Calculated properties

unfunctionalized MgO(100), ordered monolayer of the carboxylic acid C5H10O2 (R-COOH → RCOO* + H*, R = butyl, H* on a surface anion), surface density 3.79 molecules per nm², 1 in each cell | rev-vdW-DF2 (remark: not checked against measurements) | reaction energy per molecule relative to the uncoated surface and gas-phase molecules (negative = favorable): -1.63 eV | reaction energy per unit area relative to the uncoated surface and gas-phase molecules (negative = favorable): -6.2 eV/nm²
zircon-type hafnium(IV) silicate, P_Si–Si_Hf pair, charge 0, spin 1/2, about C1 symmetry, nucleus: P with 4 O at 1.50 to 1.57 Å, part of the defect, 3.39 Å from the atom with the most spin | DD-PBE0 on HSE06 geometries | N↑ − N↓ in the atom's Voronoi cell: 0.002 electrons
monoclinic HfO2 (P21/c), Sn on Hf's site next to Ta on Hf's site, charge 0, spin 1/2, about C1 symmetry, nucleus: O with 3 Hf at 2.14 to 2.21 Å and 1 Sn at 2.21 Å, 2.21 Å from the atom with the most spin | r2SCAN on HSE06 geometries (remark: this charge is never the stable one) | C_Q(¹⁷O): -1.49 MHz | N↑ − N↓ in the atom's Voronoi cell: 0.073 electrons
amorphous-phase Ni36Al24C40, melt-and-quench method | DFT-PBEsol (remark: some light atoms bonded to each other; not fully relaxed; a learned potential made the glass) | density: 5.08 g/cm³